Computed values

Crystal; System; Theory; Remark; Result
a-InGaZnO4 cooled at a rate of 3 × 10¹² K/s; "O atom (bonded to 3 In and 1 Zn; 3.27 Å from the defect) at an O vacancy holding one H (charge -1; as H on metal; the missing O was bonded to 1 In, 1 Ga and 1 Zn; nearest metals Zn at 1.7 Å, In at 2.0 Å, Ga at 2.6 Å, Ga at 3.4 Å and Ga at 3.6 Å)"; LAK on r2SCAN geometries; "such values missed their lab check; a learned potential made the glass; metals trap two of the electrons, and in HSE06 such forms are almost never as stable as charge +1"; oxygen-17 quadrupolar coupling C_Q 2.39 MHz
monoclinic zirconium dioxide; silver incorporated on the zirconium sublattice (Ag_Zr), net spin 1 μB at charge -2 and 0 μB at charge -3; DFT (r2SCAN); -; "generalised configuration coordinate offset ΔQ between the -2 and -3 charge states 4.52 amu^½ Å; largest shift in atomic position between the relaxed -2 and -3 charge states 0.40 Å"
vacuum-separated Hf0.5Zr0.5O2 (101) slab containing 6 cation planes and constructed from the tetragonal structure (space group P42/nmc); indexed on a 3.6 × 3.6 × 5.2 Å cell, Hf and Zr in alternate planes, 1×2 cell, bare, doped with 1 Si for Hf per 90 Å² cell, dopants in the outermost cation layer at the face with the lower vacuum level before doping; r2SCAN+rVV10; not checked against measurements; "average effective coordination number (ECN) of silicon atoms 3.9; average Si bond length 1.643 Å; average Bader charge on the silicon atoms 3.19 e; average change in host bond vectors far from the dopant sites 0.03 Å"
Hf0.5Zr0.5O2 (polar orthorhombic Pca2₁) doped with Eu on 12.5% of the cation sublattice and charge-balanced by vacancies on 3.12% of O sites; stress-free, one quasi-random Hf14Zr14Eu4O62 cell, uniform polarization reversal with oxygen crossing the cation planes, through Pbcm; DFT-LDA; not checked against measurements; "energy barrier to polarisation reversal, ΔEb 161.3 meV per formula unit; energy of the polarization-reversed state with respect to the starting state, for a fixed dopant arrangement 25.4 meV per formula unit; Ps = ΔP/2 along the c axis 71.1 μC/cm2"